First-principles data

Compound; Space group; Method; Calculated bandgap energy [eV]
Mg-Ir-Pd-Zn compound MgIrPdZn; Pmmm; DFT (r2SCAN); 0.00